Relaxed structures from a DFT study of interstitial Co in InAl3As4 (P-43m)

They can include metastable forms and reference structures, such as a clean host or a free molecule. Learned potentials proposed many of the starting structures, and made any amorphous part.

A periodic cell (Al36As48CoIn12, charge +2, atomic moments summing to 2.6 μB), relaxed in r2SCAN:
97
Lattice="5.7807 11.5614 5.7807 5.7807 5.7807 -11.5614 -5.7807 11.5614 -5.7807" pbc="T T T"
As 1.488 18.833 -15.849
Al 2.894 17.267 -14.446
As 4.262 13.073 -13.076
As 1.488 15.831 -13.051
In -0.005 11.57 -11.563
In 5.771 11.578 -11.569
Al 2.885 14.441 -11.562
In -0.012 17.348 -11.556
Al 2.894 20.23 -11.482
As 4.261 10.073 -10.075
As 1.505 13.07 -10.051
As -1.509 15.837 -10.061
As 4.268 15.828 -10.055
As 1.499 18.834 -10.037
As 4.293 21.628 -10.048
Al 5.695 8.673 -8.677
Al 2.873 11.553 -8.672
Al -0.006 14.453 -8.685
Al 5.791 14.463 -8.659
Al 2.901 17.34 -8.662
Al 0.012 20.243 -8.664
Al 5.777 20.232 -8.652
Al 2.895 23.108 -8.653
Al 5.783 26 -8.669
As 4.252 7.281 -7.283
As 1.499 10.056 -7.286
As 7.264 10.072 -7.265
As -1.504 13.063 -7.303
As 4.26 13.077 -7.309
As 1.506 15.821 -7.29
As 7.288 15.849 -7.282
As 4.264 18.851 -7.285
As 1.504 21.615 -7.273
As 7.279 21.621 -7.281
As 4.268 24.633 -7.292
Al -2.896 14.454 -5.857
In 0.088 17.441 -5.861
In -0.002 5.788 -5.784
Al 2.874 8.671 -5.782
In 0.005 11.568 -5.789
Al 2.901 14.461 -5.771
Al 8.665 14.462 -5.782
In 5.78 17.355 -5.781
Al 2.9 20.241 -5.774
Al 8.65 20.232 -5.776
In 5.705 11.657 -5.7
As 1.507 7.289 -4.271
As 4.275 10.041 -4.278
As -1.491 10.051 -4.29
As 1.529 13.054 -4.283
As 7.313 13.072 -4.258
As 4.291 15.835 -4.28
As 10.054 15.834 -4.261
As -1.474 15.858 -4.299
As 7.283 18.85 -4.269
As 4.283 21.622 -4.275
As 1.525 18.853 -4.247
Al 2.888 5.772 -2.904
Al -0.005 8.659 -2.891
Al 2.903 11.558 -2.88
Al 0.086 14.449 -2.886
Co -2.878 14.474 -2.893
Al 5.787 14.459 -2.882
Al 2.912 17.327 -2.887
Al 8.653 17.338 -2.892
Al -0.001 20.243 -2.896
Al 5.777 20.231 -2.889
Al 2.89 23.119 -2.905
As 1.487 4.291 -1.514
As 4.256 7.297 -1.522
As 1.509 10.045 -1.516
As -1.484 13.045 -1.486
As 4.28 13.069 -1.516
As 1.519 15.847 -1.487
As 7.286 15.84 -1.498
As -1.497 18.869 -1.497
As 4.269 18.852 -1.511
As 1.521 21.613 -1.506
Al 2.905 8.681 0.009
In 5.786 11.573 -0.001
Al 2.912 14.45 -0.002
Al 8.669 14.449 -0.002
In 0.008 17.355 0.006
Al 2.892 20.22 0.005
In 0.089 11.494 0.085
As 1.498 7.306 1.496
As 4.282 10.069 1.504
As 1.519 13.094 1.519
As 7.292 13.069 1.507
As 4.28 15.84 1.5
As 1.514 18.848 1.514
Al 2.892 5.862 2.89
Al 2.894 11.558 2.893
Al 5.785 14.452 2.873
Al 2.89 17.328 2.892
As 4.264 13.097 4.265
In 5.699 11.493 5.699

A periodic cell (Al18As24CoIn6, atomic moments summing to 1.1 μB), relaxed in r2SCAN with forces of up to 0.10 eV/Å left:
49
Lattice="-5.7807 -5.7807 5.7807 -5.7807 5.7807 5.7807 -5.7807 0 -11.5614" pbc="T T T"
Al -8.618 -0.002 -8.671
As -10.013 -1.525 -7.302
As -7.239 1.484 -7.278
Al -8.632 -2.9 -5.786
In -11.53 -0.033 -5.798
In -5.734 -0.018 -5.779
Al -8.649 2.856 -5.774
Co -11.075 3.184 -5.359
As -10 -4.271 -4.257
As -13.039 -1.52 -4.272
As -7.238 -1.527 -4.281
As -9.991 1.401 -4.225
Al -11.529 -2.901 -2.885
Al -14.41 0.013 -2.887
Al -2.849 -0.03 -2.886
Al -11.512 2.868 -2.896
Al -8.577 -0.052 -2.836
As -7.244 -4.308 -1.504
As -10.015 -1.533 -1.493
As -4.248 -1.537 -1.522
As -13.025 1.491 -1.498
As -7.233 1.497 -1.488
As -10.023 4.256 -1.509
Al -8.63 -2.927 0.003
In -17.275 0.034 0.02
In -11.529 -0.026 -0.006
In -5.739 -0.04 -0.005
Al -8.649 2.873 -0.003
As -10.014 -4.302 1.514
As -13.029 -1.534 1.494
As -7.251 -1.532 1.501
As -10.025 1.478 1.495
As -4.237 1.465 1.489
As -7.26 4.245 1.501
Al -11.521 -2.908 2.883
Al -5.746 -2.917 2.886
Al -14.41 -0.033 2.886
Al -8.645 -0.031 2.876
Al -11.53 2.855 2.882
Al -5.745 2.851 2.863
As -7.246 -4.301 4.281
As -10.016 -1.534 4.273
As -7.257 1.487 4.267
Al -8.634 -2.914 5.783
In -11.532 -0.043 5.776
Al -8.668 2.854 5.771
As -10.04 1.471 7.277
As -7.292 4.228 7.271
As -10.016 -1.547 10.003

A periodic cell (Al18As24CoIn6, atomic moments summing to 1.1 μB), relaxed in r2SCAN with forces of up to 0.15 eV/Å left:
49
Lattice="-5.7807 -5.7807 5.7807 -5.7807 5.7807 5.7807 -5.7807 0 -11.5614" pbc="T T T"
As -7.277 1.486 -7.299
As -10.01 4.227 -7.33
Al -8.675 -2.892 -5.82
In -11.54 -0.02 -5.791
In -5.718 -0.016 -5.849
Al -8.651 2.859 -5.787
As -10.135 -4.3 -4.314
As -7.262 -1.436 -4.305
As -10.052 1.497 -4.287
Co -7.942 -3.628 -3.609
Al -11.578 -2.894 -2.906
Al -8.666 0.009 -2.894
Al -2.874 -0.003 -2.908
Al -11.564 2.872 -2.913
Al -5.778 2.861 -2.91
As -10.038 -1.528 -1.529
As -4.247 -1.511 -1.517
As -13.058 1.486 -1.53
As -7.271 1.494 -1.507
As -10.024 4.228 -1.536
As -7.256 -4.305 -1.43
Al -8.664 -2.894 0.011
In -11.549 -0.005 -0.004
In -5.767 -0.024 -0.016
Al -8.643 2.874 0.001
As -10.051 -4.293 1.493
As -13.051 -1.534 1.487
As -7.267 -1.517 1.502
As -10.025 1.491 1.5
As -4.268 1.488 1.485
As -7.268 4.265 1.499
Al -5.772 -2.909 2.88
Al -14.45 -0.035 2.879
Al -8.637 -0.005 2.877
Al -2.878 -0.006 2.869
Al -11.521 2.891 2.891
Al -5.773 2.863 2.874
As -10.012 -1.552 4.227
As -4.264 -1.511 4.248
As -7.266 -4.298 4.265
As -7.27 1.493 4.278
In -5.763 5.696 5.712
Al -8.653 -2.92 5.767
In -11.494 -0.08 5.755
Al -8.666 2.872 5.775
As -7.286 -1.513 7.26
As -10.058 1.489 7.27
As -7.283 4.26 7.272
Al -8.658 -0.005 8.643

A periodic cell (Al36As48CoIn12, atomic moments summing to 1.1 μB), relaxed in r2SCAN with forces of up to 0.19 eV/Å left:
97
Lattice="5.7807 11.5614 5.7807 5.7807 5.7807 -11.5614 -5.7807 11.5614 -5.7807" pbc="T T T"
As 1.397 18.833 -15.819
Al 0.008 14.458 -14.446
As 4.265 13.064 -13.073
As 1.508 15.849 -13.069
As 4.264 24.658 -13.052
As 4.251 18.837 -12.957
In 5.778 11.571 -11.553
Al 2.888 14.454 -11.57
In 0.003 17.369 -11.573
In 5.768 23.128 -11.565
Al 2.89 8.673 -11.547
Al 2.878 20.251 -11.501
As 4.255 10.081 -10.052
As 1.51 13.069 -10.065
As 4.282 15.845 -10.077
As -1.494 15.852 -10.063
As 7.29 18.854 -10.05
As 7.283 24.622 -10.052
As 7.271 13.089 -10.044
As 1.487 18.856 -10.026
As 4.272 21.645 -10.031
Al 2.89 5.786 -8.665
Al 0.001 8.679 -8.659
Al 5.731 8.69 -8.657
Al 2.867 11.559 -8.661
Al 8.662 11.599 -8.657
Al -0.004 14.442 -8.697
Al 5.771 14.468 -8.665
Al 2.901 17.339 -8.687
Al 8.666 17.343 -8.661
Al 5.773 20.232 -8.67
Al 2.886 23.136 -8.648
As 4.242 7.306 -7.271
As 7.303 10.041 -7.297
As 1.48 10.074 -7.263
As -1.514 13.077 -7.311
As 4.273 13.068 -7.297
As 1.537 15.8 -7.319
As 7.277 15.849 -7.274
As 4.261 18.854 -7.293
As 10.048 18.86 -7.291
As 1.494 21.63 -7.272
As 7.288 21.607 -7.288
As 4.271 24.648 -7.282
In 0.081 17.366 -5.869
Al 2.894 2.901 -5.77
In 0.001 5.784 -5.785
Al 2.867 8.684 -5.765
In -0.035 11.601 -5.757
In 5.796 11.572 -5.792
Al -2.855 14.448 -5.759
Al 2.909 14.437 -5.775
Al 8.666 14.472 -5.76
In 5.775 17.364 -5.774
Al 2.89 20.241 -5.777
In 5.788 23.128 -5.795
As 1.514 7.269 -4.265
As -1.487 10.011 -4.298
As 4.287 10.065 -4.288
As 1.521 13.069 -4.272
As 7.287 13.075 -4.265
As 4.278 15.839 -4.28
As 10.066 15.852 -4.268
As -1.479 15.97 -4.302
As 1.513 18.846 -4.274
As 7.287 18.857 -4.262
As 4.288 21.62 -4.287
Co -2.414 13.94 -3.365
Al 0.007 2.899 -2.879
Al 2.89 5.758 -2.877
Al 0.002 8.638 -2.898
Al 5.767 8.684 -2.877
Al -2.857 11.507 -2.927
Al 2.905 11.557 -2.902
Al -0.022 14.443 -2.93
Al 5.78 14.456 -2.887
Al 2.876 17.314 -2.89
Al -0.007 20.225 -2.901
Al 2.901 23.117 -2.907
As 1.509 4.267 -1.472
As 4.262 7.292 -1.507
As 1.529 10.028 -1.533
As 4.263 13.078 -1.51
As 1.471 15.823 -1.51
As 7.289 15.837 -1.504
As 4.267 18.832 -1.525
As 1.531 21.591 -1.527
In -0.005 23.079 -0.065
Al 2.897 8.666 0.017
In 0.068 11.52 -0.004
In 5.774 11.584 0.006
Al 2.88 14.459 -0.002
Al 2.897 20.197 -0.004
As 4.275 10.067 1.508
As 7.29 13.077 1.515
As 4.28 15.835 1.499
Al 2.89 17.327 2.887

A periodic cell (Al18As24CoIn6, charge +2, atomic moments summing to 2.6 μB), relaxed in r2SCAN with forces of up to 0.21 eV/Å left:
49
Lattice="-5.7807 -5.7807 5.7807 -5.7807 5.7807 5.7807 -5.7807 0 -11.5614" pbc="T T T"
As -7.259 -1.49 -10.017
Al -8.642 0.016 -8.646
As -10.018 -1.535 -7.3
As -7.272 1.54 -7.274
As -10.057 4.279 -7.233
In -11.403 0.005 -5.765
In -5.772 0.021 -5.757
In -11.55 -5.768 -5.739
Al -8.646 -2.884 -5.745
Al -8.648 2.901 -5.748
As -10.036 -4.27 -4.264
As -13.067 -1.468 -4.267
As -7.276 -1.482 -4.255
As -10.023 1.532 -4.223
Al -5.79 -2.877 -2.869
Al -8.644 0.01 -2.858
Al -11.55 2.901 -2.85
Al -5.842 2.873 -2.897
Al -11.49 -2.907 -2.845
Al -14.443 0.007 -2.786
Al -2.919 0.018 -2.846
As -7.31 -4.242 -1.482
As -10.047 -1.474 -1.48
As -4.291 -1.5 -1.479
As -13.047 1.518 -1.467
As -7.287 1.523 -1.454
As -10.054 4.29 -1.47
Al -8.694 -2.873 0.031
In -11.553 -0.002 0.029
In -5.784 0.009 0.016
Al -8.687 2.898 0.031
As -10.062 -4.252 1.544
As -13.071 -1.473 1.536
As -7.284 -1.495 1.515
As -10.072 1.517 1.534
As -4.283 1.489 1.541
As -7.32 4.255 1.587
Al -5.84 -2.861 2.943
Al -14.462 0.008 2.928
Al -8.668 0.017 2.857
Al -5.729 2.92 2.903
As -7.284 -4.289 4.311
As -10.05 -1.485 4.318
As -7.276 1.487 4.327
Al -8.673 -2.945 5.816
In -11.708 -0.032 5.792
Co -8.711 0.014 5.803
Al -8.657 2.973 5.809
As -10.058 1.503 7.298

A periodic cell (Al18As24CoIn6, charge +2, atomic moments summing to 2.6 μB), relaxed in r2SCAN with forces of up to 0.21 eV/Å left:
49
Lattice="-5.7807 -5.7807 5.7807 -5.7807 5.7807 5.7807 -5.7807 0 -11.5614" pbc="T T T"
As -7.28 -1.456 -10.041
Al -8.679 0.027 -8.661
As -10.052 -1.474 -7.271
As -7.318 1.543 -7.28
In -11.55 -5.75 -5.758
Al -8.681 -2.867 -5.771
In -11.562 0.024 -5.777
In -5.822 0.036 -5.796
Al -8.696 2.92 -5.776
As -10.073 -4.221 -4.257
As -7.315 -1.456 -4.28
As -10.076 1.534 -4.279
Al -5.809 -2.856 -2.96
Al -11.601 -2.859 -2.876
Al -14.445 -0.004 -2.858
Al -8.708 0.028 -2.896
Al -2.898 0.058 -2.903
Al -11.575 2.91 -2.898
Al -5.827 2.919 -2.898
As -7.311 -4.233 -1.505
As -10.093 -1.464 -1.51
As -4.3 -1.512 -1.472
As -13.1 1.549 -1.52
As -7.332 1.541 -1.511
As -10.097 4.301 -1.489
Al -8.779 -2.86 0.013
Co -5.947 -2.877 0.022
In -11.613 0.025 -0.022
In -5.769 0.147 -0.013
Al -8.704 2.926 -0.008
As -10.108 -4.264 1.518
As -13.092 -1.463 1.507
As -7.299 -1.479 1.522
As -10.091 1.53 1.472
As -4.27 1.554 1.53
As -7.33 4.292 1.524
Al -14.546 -0.023 2.856
Al -8.747 0.086 2.913
Al -5.788 2.929 2.898
Al -5.801 -2.856 2.978
As -10.055 -1.509 4.248
As -7.305 -4.269 4.307
As -7.277 1.517 4.26
Al -8.672 -2.856 5.795
In -11.56 -0.082 5.782
Al -8.584 2.927 5.783
As -10.083 1.584 7.247
As -7.3 -1.461 7.278
As -10.081 -1.469 10.06

A periodic cell (Al18As24CoIn6, charge +1, atomic moments summing to 1.9 μB), relaxed in r2SCAN:
49
Lattice="-5.7807 -5.7807 5.7807 -5.7807 5.7807 5.7807 -5.7807 0 -11.5614" pbc="T T T"
As -7.294 -1.506 -10.04
As -7.298 1.506 -7.27
Al -8.747 -2.842 -5.829
In -5.789 -0.005 -5.779
Al -8.699 2.897 -5.781
As -10.06 -4.294 -4.28
As -7.295 -1.532 -4.276
As -10.071 1.499 -4.272
Al -11.583 -2.902 -2.893
Al -8.679 0.001 -2.898
Al -2.893 0.013 -2.886
Al -11.585 2.874 -2.885
Al -5.791 2.896 -2.877
Al -5.738 -2.842 -2.828
As -7.288 -4.293 -1.513
As -10.029 -1.55 -1.546
As -4.255 -1.479 -1.466
As -13.096 1.499 -1.467
As -7.305 1.501 -1.506
As -10.094 4.233 -1.474
In -11.513 -0.074 -0.062
Al -8.682 -2.904 0.005
In -5.799 0.008 0.011
Al -8.681 2.878 0.014
As -10.076 -4.277 1.509
As -13.089 -1.481 1.516
As -7.308 -1.508 1.495
Co -13.103 1.512 1.532
As -10.103 1.499 1.515
As -4.285 1.506 1.507
As -7.305 4.279 1.507
Al -5.806 -2.898 2.88
Al -14.521 -0.056 2.949
Al -8.696 -0.016 2.897
Al -2.897 0.013 2.888
Al -5.803 2.876 2.883
As -4.321 -1.477 4.246
As -7.284 -4.28 4.287
As -10.052 -1.528 4.277
As -7.314 1.501 4.268
As -4.292 4.252 4.26
Al -8.674 -2.901 5.789
In -11.547 -0.035 5.776
In -5.812 0.006 5.783
Al -8.67 2.878 5.797
In -5.784 5.743 5.761
As -7.297 -1.507 7.295
As -10.072 1.499 7.289
Al -8.698 -0.014 8.681

A periodic cell (Al18As24CoIn6, charge +2, net moment 3 μB), relaxed in HSE06:
49
Lattice="-5.7807 -5.7807 5.7807 -5.7807 5.7807 5.7807 -5.7807 0 -11.5614" pbc="T T T"
As -7.296 -1.506 -10.033
As -7.337 1.498 -7.285
Al -8.68 -2.888 -5.856
In -5.703 0.085 -5.869
Al -8.701 2.885 -5.776
As -10.097 -4.305 -4.299
As -7.249 -1.473 -4.314
As -10.082 1.5 -4.29
Al -11.656 -2.888 -2.893
Co -8.661 -2.883 -2.891
Al -2.874 0.001 -2.872
Al -8.675 0.075 -2.89
Al -11.565 2.885 -2.905
Al -5.787 2.885 -2.877
As -7.252 -4.31 -1.473
As -10.096 -1.481 -1.472
As -4.254 -1.5 -1.495
As -13.071 1.494 -1.536
As -7.267 1.5 -1.491
As -10.058 4.239 -1.499
In -5.761 -0.005 0.004
Al -8.644 2.885 -0.002
Al -8.666 -2.888 0.08
In -11.633 0.082 0.081
As -10.057 -4.286 1.539
As -13.066 -1.538 1.495
As -7.267 -1.492 1.511
As -10.011 1.501 1.506
As -4.282 1.511 1.505
As -7.304 4.27 1.52
Al -5.784 -2.891 2.889
Al -14.453 -0.072 2.89
Al -8.646 -0.002 2.9
Al -2.921 -0.003 2.879
Al -11.478 2.892 2.891
Al -5.785 2.881 2.889
As -10.046 -1.512 4.249
As -7.292 -4.248 4.277
As -4.297 -1.496 4.269
As -7.287 1.512 4.275
In -5.864 5.691 5.69
Al -8.691 -2.893 5.786
In -5.801 -0.003 5.77
Al -8.656 2.89 5.778
In -11.472 -0.092 5.867
As -7.312 -1.496 7.271
As -10.053 1.532 7.285
Al -8.69 0 8.653
As -10.04 -1.515 10.039

A periodic cell (Al18As24CoIn6, charge +1, net moment 2 μB), relaxed in HSE06 with forces of up to 0.11 eV/Å left:
49
Lattice="-5.7807 -5.7807 5.7807 -5.7807 5.7807 5.7807 -5.7807 0 -11.5614" pbc="T T T"
In -5.777 -0.001 -11.547
As -7.287 -1.494 -10.038
Al -8.655 0.02 -8.642
As -10.054 -1.496 -7.28
As -7.273 1.504 -7.26
Al -8.675 -2.863 -5.753
In -11.55 0.004 -5.765
In -5.766 0.004 -5.756
Al -8.648 2.883 -5.767
As -10.065 -4.263 -4.271
As -13.079 -1.497 -4.255
As -7.285 -1.485 -4.258
As -10.058 1.52 -4.266
Al -11.568 -2.898 -2.862
Al -5.767 -2.858 -2.89
Al -8.678 0.012 -2.882
Al -2.888 0.005 -2.881
Al -11.542 2.918 -2.877
Al -5.79 2.892 -2.862
Al -14.382 0.072 -2.808
As -7.341 -4.206 -1.542
As -15.823 -1.502 -1.505
As -10.063 -1.492 -1.5
As -4.268 -1.492 -1.481
As -7.295 1.511 -1.496
As -10.04 4.288 -1.479
As -13.022 1.555 -1.447
Al -8.693 -2.857 0.028
In -11.541 0.002 0.032
In -5.79 0.021 0.001
Al -8.654 2.892 0.013
As -10.053 -4.261 1.532
As -13.062 -1.495 1.522
As -7.279 -1.489 1.523
As -10.042 1.52 1.53
As -4.273 1.532 1.523
As -7.249 4.283 1.522
Al -5.77 -2.881 2.893
Al -14.469 0.003 2.886
Al -8.675 0.003 2.911
Al -5.833 2.844 2.965
As -7.25 -4.295 4.257
As -10.058 -1.501 4.327
As -7.317 1.485 4.329
Al -8.611 -2.936 5.744
In -11.649 0.09 5.707
Al -8.677 2.901 5.811
Co -10.038 -1.496 7.32
As -10.054 1.472 7.302

A periodic cell (Al18As24CoIn6, net moment 1 μB), relaxed in HSE06:
49
Lattice="-5.7807 -5.7807 5.7807 -5.7807 5.7807 5.7807 -5.7807 0 -11.5614" pbc="T T T"
As -10.05 -1.52 -7.254
As -7.319 1.51 -7.272
In -5.688 0.037 -5.874
In -11.559 -0.004 -5.778
Al -8.687 2.883 -5.757
Al -8.646 -2.896 -5.733
As -10.191 -4.289 -4.273
As -7.258 -1.364 -4.324
As -10.088 1.52 -4.26
Co -8.278 -3.299 -3.284
Al -11.625 -2.871 -2.883
Al -5.85 -2.902 -2.909
Al -8.68 0.039 -2.885
Al -2.918 0.003 -2.871
Al -11.583 2.908 -2.882
Al -5.811 2.884 -2.875
As -10.008 4.276 -1.557
As -15.817 -1.521 -1.522
As -10.041 -1.525 -1.522
As -4.313 -1.523 -1.517
As -13.071 1.516 -1.491
As -7.303 1.516 -1.473
As -7.296 -4.304 -1.362
In -11.553 0.007 0.001
In -5.784 -0.007 -0.001
Al -8.687 2.907 0.017
Al -8.68 -2.867 0.062
As -10.075 -4.266 1.535
As -13.055 -1.519 1.489
As -7.293 -1.472 1.538
As -1.532 -1.495 1.516
As -10.071 1.523 1.52
As -4.292 1.506 1.513
As -7.303 4.285 1.527
Al -14.396 0.029 2.839
Al -5.797 -2.87 2.915
Al -8.677 0.035 2.904
Al -2.918 0.002 2.908
Al -5.798 2.886 2.897
As -7.305 -4.269 4.283
As -10.044 -1.521 4.257
As -7.295 1.518 4.303
In -5.813 5.719 5.724
Al -8.68 -2.891 5.799
In -11.5 -0.062 5.819
Al -8.698 2.905 5.787
As -7.317 -1.473 7.288
As -10.076 1.529 7.305
Al -8.68 0.034 8.678

A periodic cell (Al18As24CoIn6, charge -1), relaxed in HSE06 with forces of up to 0.18 eV/Å left:
49
Lattice="-5.7807 -5.7807 5.7807 -5.7807 5.7807 5.7807 -5.7807 0 -11.5614" pbc="T T T"
As -7.277 -1.494 -10.059
As -10.058 -1.497 -7.261
As -7.332 1.562 -7.311
As -10.091 4.301 -7.173
Al -8.679 -2.899 -5.773
In -5.817 0.044 -5.801
Al -8.691 2.921 -5.741
As -10.061 -4.274 -4.26
As -12.954 -1.459 -4.278
As -7.293 -1.488 -4.278
As -10.066 1.5 -4.269
Al -11.537 -2.856 -2.884
Al -5.792 -2.871 -2.889
Al -8.687 0.007 -2.887
Al -2.909 0.048 -2.88
Al -11.585 2.877 -2.893
As -7.288 -4.26 -1.492
As -10.043 -1.487 -1.47
As -4.292 -1.473 -1.509
As -13.127 1.49 -1.544
As -7.319 1.559 -1.519
As -10.091 4.298 -1.516
Al -8.662 -2.874 0.023
In -11.598 0.03 -0.029
In -5.831 0.037 -0.039
Al -8.706 2.942 0.002
As -10.078 -4.25 1.503
As -13.062 -1.475 1.517
As -7.292 -1.467 1.514
As -4.295 1.423 1.504
As -10.086 1.532 1.481
As -7.329 4.324 1.5
Al -5.726 2.982 2.826
Al -5.795 -2.858 2.906
Al -11.559 -2.845 2.891
Al -14.457 0.016 2.901
Al -2.902 -0.018 2.891
Al -8.681 0.052 2.88
As -7.284 1.59 4.218
As -7.353 -4.191 4.298
As -10.062 -1.457 4.251
In -5.806 0.077 5.712
In -5.845 -5.699 5.771
In -11.548 0.007 5.803
Al -8.677 2.923 5.774
Al -8.733 -2.791 5.857
As -10.077 1.564 7.279
Co -9.156 -2.379 8.184
Al -8.747 -0.046 8.61

A periodic cell (Al18As24CoIn6, charge -1), relaxed in HSE06 with forces of up to 0.26 eV/Å left:
49
Lattice="-5.7807 -5.7807 5.7807 -5.7807 5.7807 5.7807 -5.7807 0 -11.5614" pbc="T T T"
As -7.27 -1.489 -10.055
As -7.326 1.551 -7.307
As -10.06 -1.493 -7.243
As -10.089 4.312 -7.149
Al -8.668 -2.885 -5.754
In -5.818 0.039 -5.804
Al -8.677 2.911 -5.726
As -12.941 -1.467 -4.279
As -7.284 -1.482 -4.268
As -10.063 1.507 -4.257
As -10.037 -4.273 -4.249
Al -11.512 -2.871 -2.874
Al -5.803 -2.892 -2.879
Al -8.679 0.015 -2.881
Al -2.928 0.038 -2.898
Al -11.566 2.896 -2.884
As -10.032 -1.492 -1.472
As -4.298 -1.475 -1.525
As -13.09 1.519 -1.511
As -7.316 1.557 -1.514
As -10.081 4.315 -1.518
As -7.226 -4.307 -1.437
In -5.848 -0.005 -0.052
Al -8.65 -2.898 0.005
In -11.582 0.019 -0.021
Al -8.727 2.928 -0.008
As -10.085 -4.252 1.484
As -13.064 -1.47 1.516
As -7.311 -1.472 1.512
As -4.31 1.389 1.49
As -10.092 1.528 1.484
As -7.365 4.304 1.502
Al -11.572 -2.862 2.868
Al -5.795 -2.824 2.901
Al -14.423 0.038 2.925
Al -8.691 0.044 2.869
Al -2.91 -0.038 2.89
Al -5.806 2.961 2.858
As -10.058 -1.48 4.216
As -7.321 -4.227 4.264
As -7.315 1.563 4.253
In -5.792 0.085 5.726
In -5.838 -5.692 5.799
Al -8.704 -2.824 5.773
Al -8.687 2.96 5.775
In -11.463 -0.083 5.888
As -10.068 1.604 7.289
Co -9.373 -2.173 7.981
Al -8.722 0.038 8.638

A periodic cell (Al18As24CoIn6, charge -2, net moment 1 μB), relaxed in HSE06 with forces of up to 0.14 eV/Å left:
49
Lattice="-5.7807 -5.7807 5.7807 -5.7807 5.7807 5.7807 -5.7807 0 -11.5614" pbc="T T T"
As -7.304 -1.485 -9.85
Al -8.667 0.061 -8.576
As -10.044 -1.467 -7.236
As -7.246 1.541 -7.213
Al -8.792 -2.958 -5.681
In -11.557 0.002 -5.725
In -5.783 -0.013 -5.731
Al -8.614 2.914 -5.701
As -10.283 -4.447 -4.433
As -7.346 -1.519 -4.276
As -13.055 -1.463 -4.192
As -10.066 1.538 -4.228
Al -11.505 -2.953 -2.927
Al -5.868 -2.894 -2.865
Al -8.691 -0.008 -2.87
Al -5.791 2.887 -2.851
Al -14.429 0.052 -2.83
Al -2.816 0.06 -2.765
Al -11.566 2.908 -2.797
As -7.366 -4.288 -1.501
As -10.083 -1.508 -1.486
As -4.416 -1.521 -1.471
As -7.304 1.488 -1.496
As -10.051 4.297 -1.479
As -15.684 -1.488 -1.439
As -13.075 1.541 -1.417
Al -8.706 -2.895 0.023
In -11.577 -0.003 0.04
Al -8.686 2.885 -0.008
In -5.77 0.064 0.06
As -7.285 4.264 1.422
As -7.304 -1.486 1.487
As -10.07 1.519 1.549
As -10.057 -4.294 1.561
As -13.067 -1.467 1.594
As -4.281 1.549 1.575
Al -14.576 0.084 2.838
Al -5.774 -2.8 2.915
Al -8.7 -0.048 2.92
Al -5.761 2.984 3.005
Co -7.964 3.678 3.645
As -7.288 -4.061 4.331
As -10.117 -1.487 4.334
As -7.323 1.415 4.304
In -6.445 5.159 5.178
In -11.576 0.08 5.815
Al -8.688 -2.797 5.863
Al -8.632 2.979 5.853
As -10.059 1.541 7.329

A periodic cell (Al18As24CoIn6, charge -3), relaxed in HSE06:
49
Lattice="-5.7807 -5.7807 5.7807 -5.7807 5.7807 5.7807 -5.7807 0 -11.5614" pbc="T T T"
As -7.298 -1.456 -9.809
Al -8.678 0.085 -8.564
As -10.062 -1.444 -7.237
As -7.236 1.543 -7.196
Al -8.806 -2.949 -5.7
In -5.764 -0.019 -5.717
Al -8.607 2.916 -5.691
As -10.28 -4.444 -4.43
As -7.358 -1.531 -4.29
As -13.05 -1.442 -4.203
As -10.09 1.535 -4.246
Al -11.517 -2.947 -2.932
Al -5.884 -2.922 -2.874
Al -8.705 -0.013 -2.891
Al -14.427 0.071 -2.846
Al -11.568 2.913 -2.79
Al -5.796 2.863 -2.845
Al -2.768 0.043 -2.719
As -7.367 -4.322 -1.492
As -4.379 -1.571 -1.548
As -10.089 -1.517 -1.494
As -7.303 1.451 -1.504
As -10.048 4.282 -1.476
As -15.645 -1.465 -1.427
As -13.076 1.543 -1.418
Al -8.708 -2.915 0.014
In -11.582 -0.008 0.038
In -5.71 0.009 0.014
Al -8.682 2.854 -0.015
As -7.304 -1.492 1.45
As -10.08 1.498 1.538
As -7.345 4.213 1.464
As -10.034 -4.309 1.584
As -13.063 -1.475 1.603
As -4.304 1.565 1.58
Al -14.577 0.073 2.844
Al -5.77 -2.782 2.896
Al -8.719 -0.086 2.902
Al -5.775 3.026 3.045
Co -7.849 3.76 3.766
As -7.395 1.44 4.23
As -7.269 -4.019 4.346
As -10.147 -1.498 4.338
In -6.411 5.193 5.213
In -5.845 0.058 5.77
Al -8.594 3.03 5.834
Al -8.696 -2.782 5.869
In -11.616 0.026 5.873
As -10.051 1.56 7.301

A periodic cell (Al18As24CoIn6, charge +3, net moment 4 μB), relaxed in HSE06:
49
Lattice="-5.7807 -5.7807 5.7807 -5.7807 5.7807 5.7807 -5.7807 0 -11.5614" pbc="T T T"
As -7.302 -1.507 -10.027
As -7.342 1.489 -7.275
Al -8.685 -2.888 -5.873
In -5.689 0.09 -5.873
Al -8.702 2.891 -5.78
As -10.089 -4.294 -4.29
As -7.25 -1.483 -4.303
As -10.08 1.507 -4.29
Al -11.671 -2.893 -2.885
Co -8.659 -2.87 -2.889
Al -2.876 -0.004 -2.882
Al -8.675 0.085 -2.891
Al -11.564 2.886 -2.904
Al -5.787 2.887 -2.879
As -7.259 -4.3 -1.482
As -10.095 -1.491 -1.481
As -4.255 -1.496 -1.491
As -13.07 1.498 -1.54
As -7.269 1.506 -1.49
As -10.062 4.234 -1.497
In -5.763 -0.006 0.004
Al -8.643 2.891 0.002
Al -8.663 -2.888 0.095
In -11.646 0.088 0.085
As -10.06 -4.283 1.542
As -13.063 -1.542 1.494
As -7.264 -1.492 1.512
As -10.005 1.493 1.496
As -4.286 1.512 1.508
As -7.298 4.277 1.513
Al -5.784 -2.89 2.889
Al -14.454 -0.095 2.889
Al -8.644 -0.002 2.9
Al -2.923 -0.004 2.88
Al -11.462 2.885 2.884
Al -5.786 2.886 2.89
As -10.04 -1.513 4.242
As -7.297 -4.244 4.27
As -4.301 -1.496 4.268
As -7.283 1.513 4.273
In -5.887 5.684 5.682
Al -8.691 -2.901 5.787
In -5.8 -0.003 5.769
Al -8.655 2.881 5.777
In -11.448 -0.099 5.875
As -7.309 -1.491 7.268
As -10.049 1.535 7.292
Al -8.688 -0.004 8.662
As -10.045 -1.51 10.044
